{"formula": "Cd3Mg2Se5", "sg": "Imm2", "xc": "SevenNet-0+D3(BJ) (machine-learned potential)", "bulk modulus [GPa]": 49}
{"formula": "TaCuAl", "sg": "Imma", "xc": "MACE-MPA-0 (machine-learned potential)", "remark": "without LO-TO splitting", "top optical phonon [cm⁻¹]": 438}